First-principles data

At the hybrid DFT (HSE06) level, SrMgZnGa2 (I-4m2) (at 3 GPa) (remark: without LO-TO splitting) shows a top zone-centre optical mode of 260 1/cm.